Within r2SCAN+rVV10, PtC10N2H8Cl2F2 (P-1) is found to have a Cl quadrupolar coupling magnitude of 41.2 MHz, a highest pure quadrupole resonance frequency of chlorine of 20.7 MHz, a principal component of the electric field gradient at the fluorine site of 27.9 ×10²¹ V/m² and a η_Q(F) of 0.18.